Simulation summary

r2SCAN+U+rVV10 predicts that AgCrF7 (P21/c, No. 14) has a bulk modulus of 21 GPa.
r²SCAN predicts that Y2MoN4 (Pnma, No. 62) has an atomic volume of 15 Å³ per atom.
r2SCAN+U predicts that CuMgNi2O4 (I4/mcm) has a decomposition energy (negative if stable) of 35 meV atom⁻¹.
PET-MAD, harmonic, on a structure that the potential relaxed and DFT didn't gives NiAlSb (P3m1) a frequency of the softest zone-centre optic mode with a machine-learning interatomic potential (negative when imaginary) of 6 cm^-1, a MLIP highest zone-center phonon frequency without the non-analytical correction of 350 cm^-1, a lowest phonon frequency at cell-doubling wavevectors from a machine-learning potential (negative if imaginary) of 3 cm^-1, a MLIP minimum phonon frequency ω_min (negative if imaginary, otherwise 0) of 0 cm^-1, a maximum phonon frequency (machine-learning potential) of 371 cm^-1 and a MLIP-predicted mean phonon wavenumber of 185 cm^-1.
r²SCAN predicts that Rb3K4Mg8Ga8(NO)F48·H2O (1 -1 1) (P1, No. 1) (remark: perhaps lowered by a distortion) has a surface energy γ of 0.6 J m-2.
r²SCAN predicts that LaVAl2 (Cmcm, No. 63) has a largest local moment of 2.21 μB, a saturation magnetization of 0.00 T, an absolute DOS spin polarization at EF of 0.00 % and a min(E_non-FM) − EFM of -205 meV per magnetic atom.
r2SCAN+U+rVV10 predicts that FeTiSnO6 (P-1, No. 2) (remark: the magnetic order is undecided) has a magnetic moment per atom of 0.1 μ_B/atom.
r2SCAN+U predicts that CuMgFeO3 (Pbca, No. 61) has a heat of formation of -1.9 eV/atom.
r²SCAN predicts that Ba3Nb2Mo2O12 (I41/amd, No. 141) has a heat of formation of -2.8 eV/atom.
r²SCAN gives CuWO3 (P-62m, No. 189) an atomic volume of 12 Å³ per atom.
r²SCAN predicts that BaNi2Fe2N4 (P2, No. 3) has a theoretical density of 5.34 g/cm3, a decomposition energy (negative if stable) of 98 meV atom⁻¹, an atomization energy per atom of 4.68 eV/atom and a total density of states (TDOS) at EF of 0.35 per eV per atom.
r²SCAN predicts that Ba5B29O4 (P21/c, No. 14) has an atomic volume of 11 Å³ per atom.
r²SCAN predicts that V4O5 (1 0 0) (I4/m, No. 87) has a surface energy γ of 1.7 J m-2.
r2SCAN+rVV10 predicts that Sn2NbSiS6 (P1, No. 1) has a calculated bandgap of 0.0 eV.
r²SCAN predicts that Cs4AuInSn3 (0 1 0) (P1, No. 1) has a surface energy γ of 0.1 J m-2.
r²SCAN predicts that Ca4O3 (Pmmn, No. 59) has a heat of formation of -2.7 eV/atom.
r²SCAN predicts that YPdSbO5 (Pbam, No. 55) (spin polarisation off) has a heat of formation of -2.0 eV/atom.
r²SCAN predicts that MnRu3 (P63/mmc, No. 194) has a shear modulus of 132 GPa and a tensile modulus of 333 GPa.
r2SCAN+rVV10 gives Sr2MgP2 (1 3 0) (Cmc21, No. 36) a surface energy γ of 0.8 J m-2.
r²SCAN gives V5Au2Ge (I4/mcm, No. 140) a heat of formation of -0.1 eV/atom.
r²SCAN gives Mn4Hg (I4/m, No. 87) a bulk modulus of 80 GPa.
r²SCAN gives the (001) surface of Si5C2O14 (P-4n2) (another cut) a surface energy γ of 1.4 J m-2.
r²SCAN predicts that MnFe3 (3 3 1) (Fm-3m, No. 225) has an E_vac − EF of 4.0 eV.
PBEsol gives MgZrCo4 (F-43m) a heat of formation of -0.2 eV/atom.
r2SCAN+U predicts that BaNiInO4 (P-1, No. 2) (remark: the magnetic order is undecided) has a largest local moment of 1.68 μB, a saturation magnetization of 0.12 T and a min(E_non-FM) − EFM of 0.0 meV per magnetic atom.
r2SCAN+rVV10 predicts that Mn3RuGaSb5 (P63mc) has a magnetic moment per atom of 1.2 μ_B/atom.
r²SCAN gives ZrB6 (R-3m, No. 166) (spin polarisation off) a theoretical density of 4.35 g/cm3, an atomization energy per atom of 6.48 eV/atom and a total density of states (TDOS) at EF of 0.144 per eV per atom.
r²SCAN gives ThGaAl (P-6m2, No. 187) a magnetic moment per atom of 0.0 μ_B/atom.
r²SCAN gives YGaMoO6 (P21, No. 4) a heat of formation of -2.6 eV/atom.
r²SCAN predicts that ordered Sr0.4Ca0.6O (Pmmn, No. 59) has a magnetic moment per atom of 0.0 μ_B/atom.
G0W0@r2SCAN predicts that rhombohedral LaAlO3 (R-3c, No. 167) has an offset of the lowest direct bandgap above the fundamental bandgap in one-shot GW before excitonic corrections of 0.09 eV.
r2SCAN+D4 predicts that SbSe (P-3m1) has a shear modulus of 20 GPa and a tensile modulus of 49 GPa.